Simulation summary

Rb2TiSi3O9 in P63/m
functional: HSE06
formation energy: -2.8 eV per atom

Ga7BN8 in Cm
functional: HSE06
assured density-of-states mass of the holes in HSE06: 2.18 mₑ

SrNi2P4 in Fddd
functional: r2SCAN
phonon-limited resistivity at 300 K along the best direction in r2SCAN, with any correction for spin-orbit coupling: 33.92 μΩ cm

Y4C5 in Pbam, No. 55
functional: r²SCAN+rVV10
calculated band gap: 0.0 eV

MgCdSn2P4 in I-4, No. 82
functional: HSE06+D3
calculated band gap: 1.9 eV

Li2CdGeTe4 in I-42m, No. 121
functional: MPB, on r²SCAN+rVV10 with the gap of HSE06
shortest wavelength at which a waveguide's dispersion is anomalous: 1038 nm

Y3TiN4(201) in Cmmm, No. 65
functional: r2SCAN
work function: 1.9 eV

LaCuIn in P-62m
functional: r²SCAN+rVV10
formation energy: -0.5 eV per atom

TiTa2C3 in Immm, No. 71
functional: r2SCAN
bulk modulus: 315 GPa

defect chalcopyrite zinc gallium sulfide in I-4, No. 82
functional: TASK
calculated excess of the least direct gap over the band gap in TASK: 0.00 eV

TaWMo in Fmm2, No. 42
functional: r2SCAN
volume: 16 Å³ per atom

MgSc2O4 in Pnma, No. 62
functional: DD-r²SCANH
calculated band gap: 6.6 eV

Mg2CdZnS4 in I-42m, No. 121
functional: DD-r²SCANH with spin-orbit coupling
calculated band gap: 4.3 eV

ZrTa5C5 in C2/m, No. 12
functional: r2SCAN
width of the hyperbolic range of photon energy: 0.00 eV
chroma C*: 3
lightness L*: 76
redness a*: -2
yellowness b*: 3
least plasma energy over polarisations: 3.49 eV

AgMoO2(AsO4) in P2_12_12_1, No. 19, (001) facet
functional: r2SCAN
surface energy: 0.5 J/m²

AlAsO3 in R-3
functional: PBE0
remark: without LO-TO splitting
highest zone-center phonon frequency: 827 cm⁻¹